At the r²SCAN level, A15 Zr₃Au (-1% biaxial strain in the (110) plane) shows a DOS near EF (about ±0.2 eV) of 0.943 states/eV per atom.

According to LAK, trigonal ordered ZnS₀.₅Se₀.₅ (No. 156) (-0.8% biaxial strain in the (0001) plane) has a CBM effective mass of 0.19 mₑ.

At the GGA-PBEsol level, rhombohedral GaAlO₃ (No. 167) (on the lattice of InAlO3) shows an average nearest-neighbor distance of 1.895 Å and a mean Ga-site bond distance (CN = 3) of 1.876 Å.

At the PET-OMAD-S (machine-learned potential) level, tetragonal ordered AlP₀.₇₅As₀.₂₅ (No. 121) shows a lowest ω_opt(Γ) (< 0 if imaginary) of 115.8 1/cm.

At the PET-MAD-S 1.6 (machine-learned potential) level, orthorhombic In₃PAs₂ (No. 36) shows an average volume per atom of 27.5 Å^3/atom.

According to PET-OMat-S (machine-learned potential), orthorhombic NiGe (No. 59) has a ΔEf of -0.21 eV/atom.

At the RPBE level, a two-dimensional (2D) nanosheet of ordered WSe₁.₅Te₀.₅ (+3.2% biaxial strain in its plane) shows a CBM effective mass of 0.31 mₑ.

According to MACE-MPA-0 (machine-learned potential), monoclinic ordered Si₂.₅Ge₀.₅N₄ (No. 6) (+4.5% biaxial strain in the (001) plane) has a strain energy Es of 53.22 meV per atom and an avg. in-plane stress (+ = tension) of 16.13 GPa.

According to PET-OMat-S+D3(BJ) (machine-learned potential), orthorhombic KNaNiF₄ (No. 42) (-2% biaxial strain in the (110) plane) has a strain energy Es of 3.433 meV per atom and an avg. in-plane stress (+ = tension) of -2.031 GPa.

At the DFT-LDA level, hexagonal Lu₂GaYO₆ (No. 187) shows a mh* (harmonic average over directions) of 2.019 mₑ.

At the GGA-PBEsol level, rhombohedral ScAlO₃ (No. 161) (+1.2% uniaxial strain along [11-20]) shows a calculated band gap of 4.59 eV.

According to r²SCAN, rhombohedral C₂Si₃ (No. 166) has a DOS near EF (about ±0.2 eV) of 0.223 states/eV per atom.

According to r²SCAN, monoclinic Co₂PtNiSi₄ (No. 6) (+1.2% uniaxial strain along [010]) has an a of 5.126 Å, a b of 3.376 Å, a lattice parameter c of 5.802 Å, a theoretical density of 8.003 g/cm³, an average nearest-neighbor distance of 2.280 Å and a shortest center-to-vertex distance in the Ni coordination polyhedron of 2.325 Å.

According to GGA-PBE, rhombohedral Fe₃TeO₆ (No. 146) (+0.75% uniaxial strain along [0001]) has a ⟨ε⊥⟩ of -0.285 %.

According to GGA-PBE, rhombohedral V₆Mn₇Ga₁₃ (No. 166) has an a of 12.69 Å and a lattice parameter c of 7.856 Å.

At the GGA-PBEsol level, a two-dimensional (2D) nanosheet of ordered HfSe₁.₅S₀.₅ (+1.6% uniaxial strain along a shortest lattice vector, other dimensions held) shows a CBM effective mass of 0.32 mₑ.

At the WC level, monoclinic In₃Ga₂AlSb₆ (No. 8) (remark: doubtful: it includes the strain energy of another functional's geometry) shows a ΔEf of -0.08 eV/atom.

At the GGA-PBEsol level, monoclinic MgSnO₃ (No. 12) shows a calculated band gap of 2.13 eV. Experimentally, MgSnO3 (phase not stated) has an optical gap of 3.38 eV (film, direct allowed, spray-deposited from 1:1 Mg:Sn solution, annealed at 500 C, Tauc plot).

At the DFT-LDA level, orthorhombic Nb₃CN₂ (No. 59) shows a calculated band gap of 0.00 eV.

According to r²SCAN, AgNbO3 (R3c) has a theoretical density of 6.733 g/cm³, an average nearest-neighbor distance of 2.000 Å, an a of 5.536 Å, a lattice parameter c of 13.87 Å and a minimum distance from Ag to any other atom of 2.420 Å. Experimentally, AgNbO3 (phase not stated) has a density of 6.8 g/cm³ (theoretical (X-ray) density).

At the GGA-PBEsol level, SiGe (Pmna) (-2% biaxial strain in the (001) plane) shows a strain energy Es of 8.390 meV per atom and an avg. in-plane stress (+ = tension) of -3.199 GPa.

At the PBE+U level, orthorhombic CaNdCoO₄ (No. 63) shows a ΔEf of -2.76 eV/atom.

According to HSE06@PBE, cubic CsO₄Cl (No. 216) (-0.5% uniaxial strain along [110]) has a calculated band gap of 7.22 eV.

At the GGA-PBE level, trigonal HfZrSnO₆ (No. 156) shows an a of 3.576 Å, a lattice parameter c of 9.069 Å, a theoretical density of 8.010 g/cm³, an average nearest-neighbor distance of 2.201 Å, a shortest center-to-vertex distance in the Zr coordination polyhedron of 2.203 Å and a distance from zirconium to the furthest atom in its first coordination sphere of 2.292 Å.